Computed values

We ran DFT-r2SCAN on the (10-12) surface of V5P3N in P63/mcm and found that its E_surf is 1.48 J/m². When a (110)-oriented surface of KAlO2 in I-42d is calculated with r²SCAN+rVV10, the E_surf is 1.49 J/m². When Hg5Te4Se in I-4 is calculated with r²SCAN+rVV10, the ΔEf is -0.17 eV atom⁻¹. When a (001)-oriented surface of HfZr4C4 in C2/m (slab: large) is calculated with DFT-r2SCAN, the r²SCAN adsorption energy of F is -3.466 eV.